Calculated properties

When Pt₆ZnGa [Cmmm] is calculated with DFT-HSE06 (remark: doubtful: the cell and its end members may not have kept one structure), the energy of mixing from Pt3Zn and Pt3Ga in the I4/mmm structure is -1.138 meV/atom.